Simulation summary

Calculations on the Sc6Ru5Co (001) surface (space group #71) (6.7 Å thick film) with hybrid DFT (HSE06) yield a work function of 4.28 eV.
Calculations on the V3SiC (110) surface (space group #63) (8.6 Å thick film) with HISS yield a work function of 3.43 eV.
Calculations on the CoGe2 (100) surface (space group #12) (14.4 Å thick film) with r2SCAN+rVV10 yield a work function of 4.72 eV.
Calculations on the (110) surface of Sr2MgSn (space group Fm-3m) (14.2 Å film) with rev-vdW-DF2 yield a work function of 3.18 eV.
Calculations on a sheet of PtTa2Se6 with r2SCAN-L yield a work function of 4.99 eV.
Experimentally, HfB2 (P6/mmm) has a work function of 3.6 eV (298 K). Calculations on the AlB2-type HfB2 (11-20) surface (space group #191) (7.8 Å thick film) with DFT (r2SCAN) yield a work function of 4.31 eV.
Calculations on the Sc3RhPd2Ga3 (10-10) surface (space group #189) (12.6 Å thick film) with BEEF-vdW yield a work function of 4.01 eV.
Calculations on a (101) film of Fe2Co4CGe2 (~12 Å thick ({111} of the parent cubic lattice), outermost Co replaced by Ir) with DFT (PBEsol) yield a work function of 4.71 eV.
With DFT (r2SCAN), we obtain for a (0001) film of Ti3Mo2 (~9 Å thick ({111} of the parent cubic lattice), outermost Ti replaced by Mn) a work function of 4.56 eV.
With hybrid DFT (HSE06), we obtain for the Pt3Au (110) surface (space group #123) (7.9 Å thick film) a work function of 5.50 eV.
With r2SCAN+rVV10, we obtain for the (110) surface of OsAl (space group Pm-3m) (8.5 Å film) a work function of 4.97 eV.
Calculations on the SrAl2H2 (11-20) surface (space group #164) (13.5 Å thick film) with vdW-DF-C09 yield a work function of 3.40 eV.